Simulation summary

DFT-r2SCAN predicts that a (010)-oriented orthorhombic TiNiSi surface (Pnma, no. 62) (film thickness 3.6 Å) has a density of states N(E) averaged over approximately E_F ± 0.2 eV of 0.742 states/eV per atom.
DFT (LDA) predicts that a (100)-oriented monoclinic Au-Cu-Al compound AuCuAl2 surface (P2_1/m, no. 11) (film thickness 18.6 Å) has a density of states N(E) averaged over approximately E_F ± 0.2 eV of 0.252 states/eV per atom.